Relaxed structures from a DFT study of a 5-layer stack of InSe in AbbA CaaC AbbA BccB CaaC stacking; sites lettered from the bottom, anions in capitals

They can include metastable forms, forms that only their symmetry keeps from distorting, and reference structures, such as a clean host or a free molecule. Many lattices were held, and may come from another functional.

A free-standing sheet (10 In and 10 Se atoms), relaxed in r2SCAN+rVV10:
20
Lattice="3.4685 -2.0026 0 3.4685 2.0026 0 0 0 54" pbc="T T F"
Se 0 0 7.402
In 2.312 0 8.682
In 2.312 0 11.47
Se 0 0 12.749
Se 4.625 0 15.872
In 0 0 17.151
In 0 0 19.938
Se 4.625 0 21.217
Se 0 0 24.329
In 2.312 0 25.607
In 2.312 0 28.394
Se 0 0 29.673
Se 2.312 0 32.784
In 4.625 0 34.062
In 4.625 0 36.85
Se 2.312 0 38.129
Se 4.625 0 41.25
In 0 0 42.529
In 0 0 45.317
Se 4.625 0 46.597

A free-standing sheet (10 In and 10 Se atoms), relaxed in rev-vdW-DF2:
20
Lattice="3.4942 -2.0174 0 3.4942 2.0174 0 0 0 54" pbc="T T F"
Se 0 0 7.47
In 2.329 0 8.768
In 2.329 0 11.572
Se 0 0 12.873
Se 4.659 0 15.885
In 0 0 17.186
In 0 0 19.991
Se 4.659 0 21.292
Se 0 0 24.298
In 2.329 0 25.598
In 2.329 0 28.403
Se 0 0 29.705
Se 2.329 0 32.71
In 4.659 0 34.009
In 4.659 0 36.814
Se 2.329 0 38.116
Se 4.659 0 41.126
In 0 0 42.426
In 0 0 45.23
Se 4.659 0 46.529

A free-standing sheet (10 In and 10 Se atoms), relaxed in optB86b-vdW:
20
Lattice="3.4831 -2.011 0 3.4831 2.011 0 0 0 54" pbc="T T F"
Se 0 0 7.447
In 2.322 0 8.752
In 2.322 0 11.549
Se 0 0 12.855
Se 4.644 0 15.871
In 0 0 17.178
In 0 0 19.976
Se 4.644 0 21.283
Se 0 0 24.295
In 2.322 0 25.6
In 2.322 0 28.399
Se 0 0 29.706
Se 2.322 0 32.719
In 4.644 0 34.024
In 4.644 0 36.822
Se 2.322 0 38.129
Se 4.644 0 41.144
In 0 0 42.45
In 0 0 45.248
Se 4.644 0 46.552

A free-standing sheet (10 In and 10 Se atoms), relaxed in LDA:
20
Lattice="3.422 -1.9757 0 3.422 1.9757 0 0 0 54" pbc="T T F"
Se 0 0 7.975
In 2.281 0 9.256
In 2.281 0 11.999
Se 0 0 13.284
Se 4.563 0 16.155
In 0 0 17.442
In 0 0 20.186
Se 4.563 0 21.472
Se 0 0 24.344
In 2.281 0 25.629
In 2.281 0 28.373
Se 0 0 29.66
Se 2.281 0 32.529
In 4.563 0 33.815
In 4.563 0 36.558
Se 2.281 0 37.845
Se 4.563 0 40.714
In 0 0 41.999
In 0 0 44.742
Se 4.563 0 46.023
